Task: estimate the PBEsol ΔSCF on r2SCAN+rVV10 geometries result for a surface Pd atom (bonded to 9 Pd, and to O of the adsorbate; level with the adsorbate-free surface's top heavy atom; one of 3 alike) beside reacted H2O2 (split into 2 × OH (on Pd)) on Pd(111) (clean surface) (coverage 0.95 × 10¹⁴ cm⁻²) (remark: other products may be lower).
Answer: Pd 3d5/2 BE (vs. EF, one-point calibration to experiment) 335.26 eV and Pd 3d5/2 CLS relative to the substrate component 0.18 eV